- m-HfO2, strontium at the hafnium position, net spin 2 μB at charge +2 and 1 μB at charge +1, in a metastable form at charge +2: r2SCAN meta-GGA (remark: one charge would lose its carrier to a band; depends on the cell's size) ΔQ in the one-dimensional configuration coordinate diagram (+2/+1) 0.74 amu^½ Å, largest shift in atomic position between the relaxed +2 and +1 charge states 0.03 Å
- alpha-Al2O3, phosphorus at the oxygen position, net spin 0 μB at charge +1 and 1 μB at charge 0: r2SCAN meta-GGA ΔQ in the one-dimensional configuration coordinate diagram (+1/0) 3.70 amu^½ Å, largest shift in atomic position between the relaxed +1 and 0 charge states 0.58 Å
- Ga1 In1 O4 Zn1 (P2/m, no. 10), rhenium at the gallium position, with its cations ordered, net spin 0 μB at charge +4 and 1 μB at charge +3: HISS (remark: an unsure charge correction) ΔQ in the one-dimensional configuration coordinate diagram (+4/+3) 4.37 amu^½ Å, largest shift in atomic position between the relaxed +4 and +3 charge states 0.37 Å
- beta-Ga2O3 (C2/m), Ag on Ga's site, on the Ga site with 6 O neighbours at a mean 2.00 Å, net spin 0 μB at charge +2 and 1 μB at charge +1: HSE06 hybrid DFT ΔQ in the one-dimensional configuration coordinate diagram (+2/+1) 1.90 amu^½ Å, largest shift in atomic position between the relaxed +2 and +1 charge states 0.21 Å